DFT results

Formula  Space group  Case  Theory  Remark  Result
an adlayer of TiCp on Si-terminated C49-TiSi2(021) (axes a < c < b)  -  1.36 nm² cell  r2SCAN+rVV10//rev-vdW-DF2  not checked against measurements  ΔE_f per adsorbate at 2.9 nm^-2 vs. Ti(s), CH4(g), H2(g), mean 3.74 eV
melt-quenched amorphous InGaZnO4 (quench rate 270 K/ps)  -  Zn atom (bonded to 4 O at 1.95 to 2.02 Å), defect-free, quenched sample 3  r2SCAN with semicore states  such values missed their lab check; a learned potential made the glass  ⁶⁷Zn NMR quadrupolar coupling parameter C_Q -22.0 MHz
WO3  P2_1/c  interstitial silicon  r2SCAN meta-GGA  -  d_NN(Si–O) at q = +4 1.66 Å
amorphous gallium-zinc oxide (5:1 Ga:Zn)  -  Ga atom (bonded to 5 O; 3.50 Å from the defect) at an O vacancy holding one H (charge +1; as H on metal; the missing O was bonded to 3 Ga; nearest metals Ga at 1.8 Å, Ga at 2.0 Å, Ga at 2.0 Å, Zn at 3.2 Å and Ga at 3.4 Å)  r2SCAN meta-GGA  not checked against measurements; a learned potential made the glass; includes a lasting rearrangement of the glass; without the cell's charged background, about 0.2 eV higher per unit of positive charge; with the core hole its sign may differ  Ga 1s binding energy shift in the initial-state approximation, relative to the Ga mean in the pristine film 0.27 eV; ΔE_B(Ga 1s, initial state) with respect to the same site in the defect-free cell 0.26 eV
amorphous indium-zinc oxide (1:1 In:Zn)  -  Zn atom (bonded to 4 O; 3.34 Å from the defect) at an O vacancy holding one H (charge +1; as H on metal; the missing O was bonded to 4 In; nearest metals In at 2.1 Å, In at 2.2 Å, In at 2.2 Å, In at 2.4 Å and Zn at 3.5 Å)  LAK on r2SCAN geometries  such values missed their lab check; a learned potential made the glass  ⁶⁷Zn NMR quadrupolar coupling parameter C_Q 24.8 MHz
single zirconium adatom on suspended monolayer GaS without defects  -  -  r2SCAN+rVV10  this method missed its lab check; the atom pulls one of the sheet's from its place  saddle-point energy for permeation relative to the free atom -2.05 eV; E_TS for penetration vs. bulk Zr 3.91 eV
CoAl  Pm-3m  APB on (112), with a shift of 1/2[11-1], after sliding sideways from the ideal structure  r2SCAN meta-GGA  this method missed its lab check  fault energy per unit area 1530 mJ/m²
Ge(100)-2×1 with the dangling bond of every dimer atom saturated by one H  -  etch step (*Ge)2(*GeH)GeH + NH3(g) → (*Ge)(*GeH)GeH(NH2) + *GeH (NH3 breaking the Ge-Ge back bond), 1.28 nm² cell  r2SCAN+rVV10  -  difference in outward supercell dipole between the transition state and the starting surface (TS minus surface) 0.29 e Å; q_Hirshfeld(reacting N, TS) -0.21 e; q_Hirshfeld(reacting H, TS) -0.01 e; change in outward dipole moment per cell from the initial surface to the adsorbed products 0.06 e Å
hydroxylated monoclinic HfO2(-111) surface (2.3 terminal OH/nm², 2.3 bridging OH/nm²)  -  Si atom (bonded to 4 F, and to 2 O of the surface) of intact adsorbed SiF4, coverage 0.76 per nm²  HSE06 ΔSCF on r2SCAN+rVV10 geometries  its lab check passed, but had no case like this  Si 2p3/2 core-level binding energy (CLBE, from the surface's pre-adsorption vacuum level, aligned to one measured peak) 108.50 eV
adsorbed Ru monomer on Co(0001) stretched biaxially by 3%  -  -  r2SCAN+rVV10  not checked against measurements  lowest-barrier direction's hop activation energy 0.075 eV
gaseous nPrSH  -  name: 1-propanethiol  PBE0-D3(BJ)//ωB97X-D3(BJ)  -  vertical ionization energy 9.05 eV; AIE 8.95 eV
Ir(Me-amd)(CO) adsorbed on Al/Ir-terminated IrAl(110)  -  Me-amd: N,N'-dimethylacetamidinate  rev-vdW-DF2  -  d_min(Ir–Al), adsorbate Ir to surface Al 2.41 Å; minimum Ir-Ir bond length between adsorbate and surface 2.76 Å; d_min(N–Ir), adsorbate N to surface Ir 2.13 Å; longest C-N bond length in the adsorbate 1.49 Å; C–C bond length in the adsorbate 1.51 Å; Ir–N bond distance in the adsorbate 2.13 Å